substitutional W atom in the top layer of Rh(110)
functional: BEEF-vdW on rescaled rev-vdW-DF2 geometries
remark: the same calculation in rev-vdW-DF2 missed its lab check on pure metals
substitutional formation energy E_form (W supplied by solid tungsten, Rh removed to solid rhodium): -0.22 eV
seg. energy (ref. like site at depth 5.2 Å, negative favors this site): 0.83 eV

(557) grain boundary (Σ = 99, symmetric tilt about [1-10]) in f.c.c. iridium
functional: DFT (r2SCAN)
remark: a lower structure may exist
maximum interstitial hole radius (hole center to nearest nucleus): 2.13 Å